orthorhombic Ga₂Al₂P₃N (Fmm2)
functional: optB88-vdW
remark: doubtful: it includes the strain energy of another functional's geometry
energy of mixing from GaAlP2 and GaAlN2 in the P-4m2 structure: 104.6 meV/atom